Calculated properties

1. SiO₂ film on Si₃N₄, N atom (bonded to 3 Si at 1.66 to 1.93 Å; 3.6 Å from the defect's centre; 4.0 Å into the amorphous Si3N4 from the other interface) at a Si dangling bond (backed by three N) with Sb in place of the Si (charge -2; 6.5 Å into the amorphous Si3N4 from the interface) in a stack: PBEsol ΔSCF on HSE06 geometries (remark: atoms' shifts narrowly missed their lab check; one small model of the interface; the defect has rebonded away from its first site) core-level N 1s binding-energy shift (relative to the same atom without the defect) -2.47 eV, initial-state part of the N 1s shift (relative to the same atom without the defect) -2.41 eV, final-state (screening) part of the N 1s shift (relative to the same atom without the defect) -0.06 eV
2. amorphous Al₂O₃ with an OH coverage of 7.2 nm⁻², etch step *Al + *OH + HF(g) → *Al-F + H2O(g) (HF turning OH into H2O), 1.11 nm² cell: RPBE//r2SCAN+rVV10 (remark: not checked against measurements; a barrierless path may exist; one patch of a glass that a learned potential made; other bonds change too; the surface is metastable, as it has a lower form) activation barrier (from the adsorbed state) 0.46 eV, transition-state energy (relative to the separated reactants) -0.16 eV, reverse barrier (from the adsorbed products) -0.11 eV
3. non-crystalline In-Ga oxide of metal composition In:Ga = 2:1, O atom (of a hydroxyl; neighbours Ga at 1.89 Å (which has 4 O), In at 2.33 Å (6 O), In at 2.35 Å (6 O); H at 1.003 Å; 1.0 Å from the defect) at interstitial H (charge +1; as a hydroxyl; nearest metals Ga at 2.3 Å, In at 2.4 Å, Ga at 2.6 Å, In at 3.0 Å and In at 3.4 Å), 1 eV broadening, energy scale calibrated to ZnO's measured peak: r2SCAN with half a core hole (remark: not checked against measurements; a learned potential made the glass) peak cross-section of the O K-edge absorption (1st of 3 peaks) 0.80 Mb, peak cross-section of the O K-edge absorption (2nd of 3 peaks) 1.05 Mb, peak cross-section of the O K-edge absorption (3rd of 3 peaks) 1.09 Mb
4. (Y + Cl)-doped rutile TiO₂ (16-f.u. cell, 1 Ti replaced with Y, 1 O replaced with Cl), lowest arrangement found, stress-free, space group Cm, the ideal rutile cell's axes a ≤ b: PBEsol on r2SCAN+rVV10 geometries (remark: not checked against measurements; the rutile cell can't hold a distortion that may lower it) mean Born effective charge of Ti along a 5.61 e, mean Born effective charge of Ti along b 5.61 e, mean Born effective charge of Ti along c 7.04 e, mean Born effective charge of Y along a 4.16 e, mean Born effective charge of Y along b 4.16 e, mean Born effective charge of Y along c 5.15 e
5. the reaction SiH3CH3* → SiH2CH3* + H* on Si-terminated CoSi2(111) precovered with 0.7 iPr-dad per nm², 1.49 nm² cell, iPr-dad: 1,4-diisopropyl-1,4-diazabutadiene: rev-vdW-DF2 (remark: this method missed its lab check on clean surfaces' barriers; any barrier to entering the layer is left out; DFT didn't follow the whole path; an earlier saddle may be higher) energy of the transition state relative to the gas-phase reactant -0.33 eV
6. SiBr4 adsorbed on bare monoclinic HfO2(-111), coverage 0.76 per nm², reacted: split into SiBr3 (on Hf and O) and Br (on Hf), 1 Br-Si bond opened: rev-vdW-DF2//r2SCAN+rVV10 (remark: not checked against measurements; other products may be lower) reactive adsorption energy from the gas (negative if exothermic) -2.67 eV
7. diffusion of the Si vacancy along the coincidence interface of C54 TiSi2(001) with Ta-terminated WC-type TaN(0001), matched at 7:19 surface cells, rotated by 4.2°, TaN strained by -1.2% and -1.8%, with a the shortest axis and c the longest: DFT (r2SCAN) (remark: this method missed its lab check; an idealized interface; the host has moments that may be an artifact) segregation energy from the same defect in bulk TiSi2 (negative if bound) -1.56 eV
8. ordered Ga₀.₂₅Al₀.₇₅P in P4̄3m, Mg interstitial (Mgᵢ), an ordered alloy: hybrid DFT (HSE06) (remark: a further charge may be stable; a lower state may be missing; this method missed its lab check) highest stable charge 2 e, lowest stable charge 0.00 e
9. In₂O₃ in the Ia-3 structure with 1.04% substitution of O by Br (4.8×10²⁰ cm⁻³), periodic array of neutral dopants, at the undoped r2SCAN lattice, no spin-orbit coupling: TASK on r2SCAN geometries (remark: the same calculation in HSE06 missed its lab check) rise of the absorption edge (undoped host with as many electrons in rigid bands) 0.768 eV, optical effective mass (undoped host with as many electrons in rigid bands) 0.345 m_e, unscreened plasma energy (undoped host with as many electrons in rigid bands) 1.38 eV
10. amorphous Ga-Zn oxide (Ga:Zn = 1:1), O atom (bonded to 1 Ga and 2 Zn; 3.66 Å from the defect) at an O vacancy (charge +2; the missing O was bonded to 1 Ga and 3 Zn; nearest metals Ga at 2.1 Å, Zn at 2.2 Å, Zn at 2.3 Å, Zn at 2.4 Å and Zn at 3.7 Å): DFT (r2SCAN) (remark: such values missed their lab check; a learned potential made the glass) quadrupole coupling C_Q of ¹⁷O 5.71 MHz, field-gradient asymmetry η 0.51
11. reaction Ir(EtCp)(cod)* → Ir(cyclo[CCH2CH2CHCHCH2CH2CH])(EtCp)* + H* on Ir(100), cod: 1,5-cyclooctadiene: harmonic transition-state theory on RPBE//rev-vdW-DF2 (remark: the reactant is unbound in this method, so this means little) log10 of the forward rate constant in s⁻¹ (200 °C) 5.0, log10 of the forward rate constant in s⁻¹ (300 °C) 6.5, log10 of the forward rate constant in s⁻¹ (400 °C) 7.5
12. CuCl(110), reaction Cu* + Cl* + SMe2(g) → Cu vacancy + CuCl(SMe2)(g) at a top Cu atom (originally bonded to 3 Cl), 1.60 nm² cell: HSE06-D3(BJ)//r2SCAN+rVV10 (remark: not checked against measurements; the whole slab distorted, so it may not be the real surface) overall reaction energy per atom removed 1.12 eV